## chromium sulfur bromide (CrSBr) (Pmmn), neutral V$_{\mathrm{Cr}}$ defect, 36-atom supercell
r2SCAN+rVV10 results
mean outward shift of the defect site's first shell of neighbours: 0.087 Å
largest shift of a host atom: 0.233 Å

## 1T-CrTe2 (P-3m1)
LDA results
density of states within about 0.2 eV of the Fermi level: 0.542 states/eV per atom
mean Fermi velocity: 4.930 10⁵ m/s
spin polarisation near the Fermi level: 43.55 %
largest spin moment on one atom: 3.237 μB

## GeSi$_{5}$N$_{8}$ (Pm), C$_{\mathrm{N}}$ defect (site 5 of 8), on 1 of 16 sublattice sites
MACE-MPA-0 (machine-learned potential) results
substitution energy: 2.68 eV

## Ga2Te3 (R-3m), (11-20) surface, 4.1 Å film
RPBE results
ionization potential: 4.97 eV